Ba2AlIn3Se4Te4 (space group Pm) | HSE06 hybrid DFT (remark: doubtful: it includes the strain energy of another functional's geometry) | energy relative to the composition-weighted average of BaAl2Se2Te2 and BaIn2Se2Te2 in their Cccm forms: 4.721 meV/atom
Ba2Al3InSe4Te4 (space group Pm, monoclinic) | PBEsol+D3 (remark: doubtful: it includes the strain energy of another functional's geometry) | energy relative to the composition-weighted average of BaAl2Se2Te2 and BaIn2Se2Te2 in their Cccm forms: 4.439 meV/atom